According to PET-OMat-S (machine-learned potential), Al3C2Hf2Ti [P3m1, No. 156] has an elastic constant C44 of 4.12 GPa and a Poisson's ratio (Hill average) of 0.386.
According to GGA-PBEsol, BPt6Sc2 [Fm-3m, No. 225] has a volume of 15.0 Å³ per atom.
When MoN (hexagonal) is measured, the density is 9.2 g/cm³ (298 K). At the r²SCAN level, δ2-molybdenum mononitride shows a lattice constant a of 2.853 Å, a lattice constant c of 5.677 Å, a density of 9.126 g/cm³, a mean distance to the nearest neighbour of 2.174 Å, a shortest distance from N to its first shell of neighbours of 2.174 Å and a longest distance from N to its first shell of neighbours of 2.174 Å.
According to SCAN+rVV10, C2N4O4S3 [C2/c, No. 15] has a hole mass (harmonic mean over directions) of 5.314 m_e.
According to r2SCAN+rVV10, TiSn3S4Se4 [Pm] (+3% uniaxial strain along [010]) has a lattice constant a of 6.399 Å, a lattice constant b of 3.792 Å, a lattice constant c of 12.07 Å, a density of 4.806 g/cm³, a mean distance to the nearest neighbour of 2.571 Å and a shortest distance from Ti to its first shell of neighbours of 2.411 Å.
According to LDA, Si3Sn4 [R3m, No. 160] (-1% biaxial strain in the (0001) plane) has a density of states within about 0.4 eV of the Fermi level of 0.128 states/eV per atom.
At the r2SCAN+rVV10 level, BaIrO6Pt [P312, No. 149] (remark: doubtful: it includes the strain energy of another functional's geometry) shows a formation energy of -1.34 eV per atom.
At the GGA-PBEsol level, AlAs3Ga5N3 [P3m1, No. 156] (-1.2% biaxial strain in the (0001) plane) shows a density of states within about 0.4 eV of the Fermi level of 0.149 states/eV per atom, an energy relative to the unstrained cell of 2.919 meV/atom and a mean in-plane stress, positive in tension of -2.350 GPa.